Within r²SCAN, a neutral Mg vacancy (V_Mg) (site 1 of 2) in trigonal Mg5ZnO6 (P31m, no. 157) (relative to the pure elements, supercell of 36 atoms) is found to have an E_f of 9.31 eV.
Within GGA-PBEsol, a (0001)-oriented hexagonal gadolinium sesquioxide surface (d_slab = 11.7 Å) is found to have an average distance from each atom to its closest neighbor of 2.298 angstrom, an extent of the slab's atomic coordinates along the surface normal of 10.00 angstrom and a closest atom–atom distance of 2.227 angstrom.